First-principles data

Al [Fm-3m, no. 225], randomly placed Hf atoms on Al sites, 12.0 defects per 100 lattice sites by r2SCAN on PBEsol geometries => approximate Al share of the projected DOS at the Fermi level 48 %, approximate Hf share of the projected DOS at the Fermi level 52 %
Ru [P63/mmc], randomly placed In atoms on Ru sites, 3.1 per 100 lattice sites by r2SCAN on PBEsol geometries => approximate Ru share of the projected DOS at the Fermi level 99 %, approximate In share of the projected DOS at the Fermi level 1 %
CuAl2 [I4/mcm], randomly placed Pt atoms on Cu sites, 2.9 per 100 lattice sites, or 9% of the Cu sites by r2SCAN on PBEsol geometries => approximate Cu share of the projected DOS at the Fermi level 49 %, approximate Al share of the projected DOS at the Fermi level 44 %, approximate Pt share of the projected DOS at the Fermi level 8 %
Ta [Im-3m, no. 229], randomly placed Cu atoms on Ta sites, 12.0 defects per 100 lattice sites by r2SCAN on PBEsol geometries => approximate Ta share of the projected DOS at the Fermi level 95 %, approximate Cu share of the projected DOS at the Fermi level 5 %
Mo [Im-3m, no. 229], randomly placed Sn atoms on Mo sites, 3.0 defects per 100 lattice sites by r2SCAN on PBEsol geometries => approximate Mo share of the projected DOS at the Fermi level 99 %, approximate Sn share of the projected DOS at the Fermi level 1 %
Cu<sub>2</sub>Al<sub>3</sub> [P-3m1, no. 164], randomly placed Cu atoms on Al sites, 10% of Al sites, equivalent to 6.0 per 100 total lattice sites by r2SCAN on PBEsol geometries => approximate Al share of the projected DOS at the Fermi level 30 %, approximate Cu share of the projected DOS at the Fermi level 70 %
Ir [Fm-3m], randomly placed Sb atoms on Ir sites, 2.9 per 100 lattice sites by r2SCAN on PBEsol geometries => approximate Ir share of the projected DOS at the Fermi level 100 %, approximate Sb share of the projected DOS at the Fermi level 0.0 %
W [Im-3m, no. 229], randomly placed Sn atoms on W sites, 3.0 defects per 100 lattice sites by r2SCAN on PBEsol geometries => approximate W share of the projected DOS at the Fermi level 99 %, approximate Sn share of the projected DOS at the Fermi level 1 %